Simulation summary

r²SCAN+rVV10 gives an F atom (in CHF2; bonded to C; one of 2 alike) of reacted CF2 (turned into CHF2 (with H from the slab, on C)) on silylated SiO2 (α-cristobalite, (101) face) with 2.4 –OSi(CH₃)₃ and 2.4 residual OH per nm² (coverage 0.61 per nm²) (remark: one of several forms of this termination; other products may be lower) an interatomic distance between bonded F and C atoms of 1.37 Å and a Δz above the uppermost heavy atom of the adsorbate-free surface of 0.2 Å.

transition-state theory on r²SCAN+rVV10 predicts that one CO2 molecule in OSG network (SiCOH) of composition Si30C10O55H30 with a third as many CH3 groups as silicon atoms (at one cell's bottleneck, in a ring of 11 Si and 11 O atoms, centred 2.1 Å from the nearest atom of the undisturbed glass, closest contact O to H 2.34 Å) (remark: not checked against measurements; the glass is a bond-switching model; uncertain by an order of magnitude or more; a real film may be far more permeable) has a log10 P at 200 °C for that cell (dilute-gas permeability P in mol/(m·s·Pa)) of -19.0 and a log10 P at 400 °C for that cell (dilute-gas permeability P in mol/(m·s·Pa)) of -17.7.

r²SCAN predicts that symmetric [1-210] tilt GB on the (10-14) plane in hcp Ti (remark: not checked against measurements) has a Griffith work of fracture of the perfect crystal on the boundary planes of 4.33 J/m^2.

B3LYP-D4/C-PCM gives the reaction intermediate for Si–O bond cleavage by OH⁻ in the SiO2 cluster model Si(OH)2F-OSiH3 in aqueous solution (3 further explicit waters, etchant at 1 mol/L, associative path; at this point: adduct) a Si–O(leaving group) distance of 1.743 Å.

RPBE//r²SCAN+rVV10 predicts that the etch step Cl2(g) → Cl (on 1 Hf and 1 O) + Cl (on 1 Hf) (Cl2 breaking its Cl-Cl bond) on clean monoclinic HfO2(-111) surface (1.31 nm² cell) (remark: not checked against measurements) has an adsorption energy E_ads prior to reaction, with negative values for exothermic adsorption of 0.01 eV and a product energy with respect to the separated reactants of 0.26 eV.

PBE0-D3(BJ)//ωB97X-D3(BJ) gives the gas-phase dissociative electron attachment e⁻ + Ta(O)H(OiPr)2 → TaH(OiPr)2⁻ + O (remark: not checked against measurements) a thermochemical reaction threshold ΔE(0 K) of 8.06 eV.

r²SCAN+rVV10 gives the Ruddlesden-Popper phase Sr4Ti3O10 with 1 Al-for-Ti and 1 Nb-for-Ti substitutions per 2 formula units (lowest arrangement found, stress-free, space group Cmmm, the ideal Ruddlesden-Popper cell's axes a ≤ b) (remark: not checked against measurements) a cell length a of 3.886 Å, a lattice parameter b of 3.886 Å, a unit cell parameter c of 28.126 Å, a V/Z of 212.36 Å3 and an average cation–anion–cation bond angle between linked octahedra of 179.1 deg.

r²SCAN ΔSCF on r²SCAN+rVV10 geometries gives a surface Al atom (bonded to 6 Ni and 4 Al, and to I of the adsorbate; 0.1 Å above the adsorbate-free surface's top heavy atom; one of 2 alike) beside intact adsorbed TiI4 on pristine NiAl(110) (coverage 1.08 per nm²) (remark: its lab check passed, but had no case like this; at best metastable, as a reacted form is lower) an Al 2p3/2 BE shift from the substrate signal of 0.27 eV, an initial-state contribution to the Al 2p3/2 core-level shift relative to the substrate peak of 0.47 eV and a screening component of the substrate-referenced aluminum 2p3/2 binding-energy shift of -0.20 eV.

optB88-vdW//rev-vdW-DF2 gives the reaction Ru(cyclo[CCHCHCHCH])(Cp)* → Ru(Cp)* + cyclo[CCHCHCHCH]* on Ru(10-15) (remark: this method puts whole depositions too far uphill) a ΔE_rxn (species adsorbed separately) of -0.86 eV.

CCSD(T)//ωB97X-D3(BJ) predicts that the gas-phase protolysis Zn(C2H5)2 + HCOOH → Zn(C2H5)(HCOO) + C2H6 has a molar reaction enthalpy ΔrH at T = 298 K of -137.7 kJ mol⁻¹.

r²SCAN gives a Zn substitutional on Al in sapphire (aluminum oxide) (charge -1) an average Bader charge of 3 O atoms 1.9 Å from the defect center of -1.60 e, an average Bader charge of 3 O atoms 2.2 Å from the defect center of -1.64 e, a Bader partial charge q on one aluminum atom lying 2.7 Å from the defect center of 2.52 e, an average Bader charge of 3 Al atoms 2.8 Å from the defect center of 2.52 e, an average Bader charge of 3 Al atoms 3.2 Å from the defect center of 2.52 e and an average Bader charge of 2 O atoms 3.2 Å from the defect center of -1.68 e.

HSE06+rVV10 on r²SCAN+rVV10 geometries gives one K atom adsorbed on free-standing monolayer graphene with a pentagon-heptagon grain boundary of tilt angle 21.8° (remark: not checked against measurements) a permeation barrier across the sheet, referenced to the landing site of 14.33 eV.

PBEsol on rescaled r²SCAN geometries predicts that a freestanding (100) thin film (t = 1.82 nm) of Ta (tantalum metal) (Im-3m, #229) (11 atomic layers, 300 K, current along [011]) (remark: not checked against measurements) has a ballistic Landauer conductance per unit width at μ − EF = -0.2 eV of 32.1 G₀/nm, a ballistic Landauer conductance per unit width at μ − EF = -0.1 eV of 31.9 G₀/nm, a ballistic Landauer conductance per unit width at μ − EF = +0.1 eV of 23.4 G₀/nm and a ballistic Landauer conductance per unit width at μ − EF = +0.2 eV of 22.1 G₀/nm.

HSE06 gives a Si substitutional on Hf next to a N substitutional on O in ordered Hf0.5Zr0.5O2 (Pc, #7) (an ordered alloy, in its lowest form at each charge) (remark: not checked against measurements) a relaxation volume in charge state +2 with the Fermi level at the valence band maximum of 2.8 Å3 and a charge-state +2 relaxation volume, Fermi level pinned to the conduction band edge of 6.3 Å3.

scalar-relativistic r²SCAN gives a two-atom system of uncharged O and Zr in free space (lowest electronic state found, head-on collision, by centre-of-mass energy) (remark: not checked against measurements) a turning-point distance for a collision energy of 300 eV of 0.644 Å, a turning-point distance for a collision energy of 1000 eV of 0.4326 Å and a turning-point distance for a collision energy of 3000 eV of 0.2817 Å.

r²SCAN + transition-state theory with r²SCAN vibrations predicts that the Al-site vacancy at the Al2Lu(100) surface (C15, Lu-terminated) (ideal cut, lowest-energy termination) (remark: this method missed its lab check on pure metals' adatoms; its lowest form is Lu vacancy plus Lu on Al's site; uses lower magnetic states in which it wasn't relaxed; this ideal face wouldn't be stable in equilibrium) has a log₁₀ D_defect (cm²/s, 300 °C, faster of two orthogonal surface axes) of -14.7, a log10 of the surface mass-transport diffusivity δD (cm³/s) at 100 °C along the faster of two perpendicular surface axes of the stoichiometric crystal of -34.0, a log10 of the surface mass-transport diffusivity δD (cm³/s) at 300 °C along the faster of two perpendicular surface axes of the stoichiometric crystal of -25.6 and a log10 of the surface mass-transport diffusivity δD (cm³/s) at 400 °C along the faster of two perpendicular surface axes of the stoichiometric crystal of -23.3.

r²SCAN with HSE06 band edges predicts that Pb on Al's site in wurtzite AlN (P63mc) (remark: spin-orbit coupling matters here, and is left out; the host's gap may be too narrow; this method missed its lab check) has a (+1/0) level relative to the valence band maximum of 3.41 eV, a (+1/0) level's depth below the conduction band minimum of 2.18 eV, a (0/−1) level relative to the valence band maximum of 3.71 eV and a (0/−1) level's depth below the conduction band minimum of 1.88 eV.

rev-vdW-DF2 predicts that the reaction MoO2Br2* + AlH2* → AlH2Br* + MoO2Br* on Mo(110) (remark: this method missed its lab check; only an estimate, as no saddle converged) has an activation energy Ea (reference: reactants adsorbed separately) of 0.79 eV.

PBEsol + defect scattering theory predicts that Ag on a lattice site in W (tungsten) (Im-3m, #229) (remark: spin-orbit coupling would change it) has a residual resistivity per atomic percent in the dilute limit of 7.79 μΩ cm per at.%.

r²SCAN-D4//ωB97X-D3(BJ) predicts that the product complex of the gas-phase ligand exchange Ir(acac)(CO)2 + SiH3N(CH3)2 → Ir(N(CH3)2)(CO)2 + SiH3OC(CH3)(CHC(CH3)(O)) (singlet; acac: acetylacetonate) (remark: not checked against measurements) has an enthalpy relative to the separated reactants at 298 K of 65.2 kJ mol⁻¹.

RPBE-D3//r²SCAN+rVV10 predicts that MgCp2 adsorbed on bare amorphous InGaZnO4 (coverage 0.86 per nm², reacted: split into MgC5H5 (on O and Zn) and C5H5 (on In), 5 Mg-C bonds opened) (remark: not checked against measurements; one small patch, and a learned potential made the glass; other products may be lower) has an adsorption energy of the reacted state relative to the gas-phase molecule (negative if exothermic) of -3.12 eV.

r²SCAN predicts that an O atom (neighbours Ga at 1.87 Å (which has 4 O), Ga at 2.07 Å (5 O), Zn at 2.20 Å (5 O), In at 2.21 Å (5 O); 3.01 Å from the defect) at interstitial H (charge -1; as H on metal; nearest metals Zn at 1.6 Å, In at 2.2 Å, Ga at 2.2 Å, Ga at 3.3 Å and Zn at 3.6 Å) in amorphous oxide with a metal composition of In:Ga:Zn = 1:2:1 (remark: not checked against measurements; a learned potential made the glass; usually not the lowest form at this charge; includes a lasting rearrangement of the glass; without the cell's charged background, about 0.2 eV higher per unit of positive charge; with the core hole its sign may differ) has a ΔEB(O 1s, initial state) with respect to the pristine-film O average of 0.16 eV and a ΔEB(O 1s, initial state) with respect to the same site in the defect-free cell of 0.59 eV.

rev-vdW-DF2//r²SCAN+rVV10 gives the reaction HF(g) → HF(surface, split or whole) on initially clean Ge(100)-p(2×2) with buckled dimers after adsorption of 1.6 HF molecules per nm² (1.28 nm² cell) (remark: r2SCAN+rVV10 missed its lab check on metals) a cumulative average reaction energy up to this coverage, starting from zero of -1.27 eV and an average ΔE of reaction over the coverage range from 0.8 per nm² to the present coverage of -1.27 eV.

rev-vdW-DF2 predicts that the reaction Ir(C2H4)2(Cp)* + H* → Ir(C2H4)2* + CpH* on Al/Ir-terminated IrAl(110) (remark: this method missed its lab check; DFT didn't follow the whole path) has an activation energy Ea (reference: reactants adsorbed separately) of 0.99 eV.

harmonic transition-state theory on RPBE//rev-vdW-DF2 gives loss of one Br atom from adsorbed AlH(CH3)2Br to the surface, forming AlH(CH3)2* and Br*, on Al-terminated Al3Ta(110) (remark: the barrier may be too low, as DFT didn't follow the whole path) a decadic logarithm of the forward rate coefficient in s⁻¹ at 200 °C of 3.2, a decadic logarithm of the forward rate coefficient in s⁻¹ at 300 °C of 4.7, a decadic logarithm of the forward rate coefficient in s⁻¹ at 400 °C of 5.7 and a 300 °C reverse rate constant per site at unit coverages, log10(k/s⁻¹) of 4.6.

r²SCAN gives monoclinic β-Ga2O3 (C2/m) with 1.67% of the Ga atoms replaced by Sn (6.3×10²⁰ cm⁻³) (periodic array of neutral dopants, site beside 6 O, at the undoped r2SCAN lattice, a competing form, moved to the site beside 4 O, site symmetry m) (remark: not checked against measurements) an energy relative to the preferred form with site symmetry m of 0.86 eV, an average distance from Sn to its nearest neighbors of 1.963 Å, a shortest bond length around Sn of 1.948 Å, a largest distance from Sn to a nearest neighbor of 1.974 Å and a Sn off-center displacement of 0.05 Å.

CCSD(T)//PBE0-D3(BJ) predicts that the gas-phase reaction AlMe2(CH2Ph) → AlMe2 + CH2Ph (remark: not checked against measurements) has a bond dissociation enthalpy (BDE) at 298 K of 296.2 kJ mol⁻¹.

r²SCAN+rVV10 predicts that a free-standing cubic (P-43m) ZrO2(111) slab with 4 cation layers (bare, held to its symmetry) (remark: not checked against measurements; keeps its phase only while its symmetry is held) has an average cation Bader charge in cation layer 1 (counted from the surface with the higher vacuum level) of 2.68 e, an average cation Bader charge in cation layer 2 (counted from the surface with the higher vacuum level) of 2.70 e, an average cation Bader charge in cation layer 3 (counted from the surface with the higher vacuum level) of 2.70 e and an average cation Bader charge in cation layer 4 (counted from the surface with the higher vacuum level) of 2.68 e.

CCSD(T) with measured sublimation enthalpies and rev-vdW-DF2's formation energy of the solid predicts that the reaction Ti(N(CH3)2)4(g) + Si2H6(g) → TiSi2(s) + 4 CH3NCH2(g) + 5 H2(g) has an enthalpy of reaction at 298 K of 3.55 eV.

RPBE-D3//r²SCAN+rVV10 gives TiCl4 adsorbed on fluorinated wurtzite ZnO(10-10), with 11.9 F per nm² (coverage 0.75 per nm², intact) (remark: not checked against measurements; partly dissociated, with a bond stretched by over 18%; the surface is metastable, as it has a lower form; at best metastable, as a reacted form is lower in r2SCAN+rVV10; a bond of the surface opens) a binding energy to the surface (negative if bound) of -0.45 eV.

LAK on r²SCAN geometries predicts that a Ga atom (bonded to 5 O; 3.97 Å from the defect) at interstitial H (charge -1; as a hydroxyl; nearest metals Zn at 2.3 Å, Zn at 2.5 Å, In at 2.5 Å, In at 2.8 Å and Ga at 3.0 Å) in amorphous In-Ga-Zn oxide (In:Ga:Zn = 3:1:1) (remark: such values missed their lab check; a learned potential made the glass; metals trap two of the electrons, and in HSE06 such forms are almost never as stable as charge +1; includes a lasting rearrangement of the glass) has a ⁷¹Ga NMR quadrupolar coupling parameter C_Q of -17.5 MHz.

r²SCAN with spin–orbit coupling + Boltzmann transport with a constant mean free path predicts that La2CCl (R-3m) (r2SCAN structure) (remark: the same calculation in r2SCAN missed its lab check; so anisotropic that a polycrystal's value can lie far from the mean) has a single-band carrier concentration at 295 K from the absolute value of the mean RH of 1.75 ×10²² cm⁻³ and a Hall mobility at 295 K divided by the mean free path in nm of 1.65 cm2/V·s.